Crystal  Case  Functional  Remark  Result
hydroxylated monoclinic HfO2(-111) with 2.3 terminal OH, 2.3 bridging OH and 2.3 H2O per nm², with O3 adsorbed  coverage 0.76 × 10¹⁴ cm⁻², molecular state  ωB97M-V//r2SCAN+rVV10  not checked against measurements  adsorption energy (negative if bound) -0.42 eV
reaction cyclo[C(CH(CH3)2)CHCHC(CH3)(O)CHCH]* → cymene* + O* on Ru(10-15)  cymene: p-cymene  rev-vdW-DF2  -  length of the breaking C-O bond in the transition state 1.76 Å; ν‡ (magnitude of the imaginary frequency, fixed slab) 289 1/cm; net Bader charge of the adsorbate at the transition state -0.88 e; zero-point energy contribution to the forward activation barrier 0.00 eV
gas-phase reaction VO(OiPr)3 → VO(OH)(OiPr)2 + propene  -  CCSD(T)//PBE0-D3(BJ)  not checked against measurements  HTS − H_reactants at 298 K, single step 244.0 kJ/mol
amorphous oxide with a metal composition of In:Ga:Zn = 2:1:2  O atom (bonded to 1 In, 1 Ga and 2 Zn; 3.67 Å from the defect) at interstitial H (charge +1; as a hydroxyl; nearest metals Zn at 2.4 Å, Zn at 2.5 Å, In at 2.8 Å, Ga at 3.0 Å and In at 3.1 Å)  HSE06 on r2SCAN geometries  such values missed their lab check; a learned potential made the glass  ¹⁷O C_Q 2.39 MHz